Simulation summary

| crystal | space group | case | method | remark | static dielectric constant κ | experiment |
|---|---|---|---|---|---|---|
| HfSiC2 | P63mc | at 2.5 GPa | GGA-PBEsol | doubtful | 18.9 | - |
| alpha-Li2O | - | +3.6% (001) biaxial strain, out-of-plane dimension fixed | GGA-PBE | - | 8.9 | unstrained Li2O (Fm-3m): static permittivity 8.8 (polycrystal, 298 K) |
| cubic BN | F-43m | biaxial ε_∥ = +1%, (001) plane | PBE+D4 | - | 7.0 | unstrained BN (cubic, F-43m): static permittivity 7.1 (300 K, IR reflectivity) |
| orthorhombic Al4P2AsSb | Pmm2 | - | GGA-PBEsol | doubtful | 11.8 | - |